DFT results

Within r2SCAN+rVV10, KPb₂(CO₃)₂F (P6₃/mmc, No. 194) is found to have a hole polaron level depth (ε_pol − E_VBM) of 2.09 eV and a self-trapping energy of the hole polaron of 0.84 eV.

Within DFT (r2SCAN), B8 AlP is found to have an elongation ratio of the Wulff shape of 1.01, a flatness of the Wulff polyhedron of 1, a fraction of the Wulff shape covered by the predominant {hkl} family of 44 %, a mean surface energy of the equilibrium morphology of 0.776 J/m², an energy of formation for a particle 5 nanometres in size of -0.338 eV per atom and a Wulff shape sphericity Ψ of 0.95.

ZnGaAlTe₄ (I4̄, No. 82) was studied in DFT (r2SCAN), where its volumetric mass density equals 5.16 g/cm³, its formation energy ΔEcp relative to the most competing phases equals 1 meV/atom and its cohesive energy Ec equals 2.95 eV per atom.

MnAs2O6 (P-31m) was studied in r2SCAN+rVV10, where its rigidity modulus equals 78 GPa and its elastic modulus (E) equals 202 GPa.

Within DFT (r2SCAN), HfFe4Ge2 (P42/mnm) is found to have a net magnetic moment μ of 1.37 μ_B/atom.

Within DFT (r2SCAN), MgCuAs (Pnma, No. 62) is found to have a volumetric mass density of 5.56 g/cm³, a formation energy ΔEcp relative to the most competing phases of 13 meV/atom and a cohesive energy Ec of 3.26 eV per atom.

AgCd₂GaS₄ (I4̄2m, No. 121) was studied in the study of doping limits (r2SCAN, against HSE06's band edges), where its depth of the n-type pinning level below the bottom of the conduction band equals 0.206 eV and its p-type dopability limit above the valence band edge equals 0.61 eV.

Within DFT (r2SCAN), the (105) facet of Ta₂Ru (I4/mmm, No. 139) is found to have an E_vac − EF of 4.05 eV.